r2SCAN molecular dynamics gives the recoil ejection of OSiF2(OH) from the surface of α-cristobalite SiO2(101) with 4.9 F per nm², after adding 3.7 HF per nm² (T = 0 K, supercell area 1.63 nm², one trajectory following a 12.48 eV outward normal recoil of the whole OSiF2(OH) species, with its O atom 2.60 Å deeper than the topmost atom and 1 O–Si bond to the surface) a greatest force pulling the OSiF2(OH) back of 5.59 eV/Å, a rise of the OSiF2(OH) at the greatest force of 1.69 Å, an angle of its flight from the normal (as the OSiF2(OH) comes clear) of 48 degrees, a kinetic energy of its lateral motion (as the OSiF2(OH) comes clear) of 0.38 eV, a kinetic energy of its rotation and vibration (as the OSiF2(OH) comes clear) of 0.61 eV and a kinetic energy of the slab (as the OSiF2(OH) comes clear) of 2.52 eV.